DFT-PBE gives B2 MgAu in Pm3̄m, cubic a density of states within about 0.2 eV of the Fermi energy of 0.273 states/eV per atom and a mean magnitude of the group velocity on the Fermi surface of 13.04 10⁵ m/s.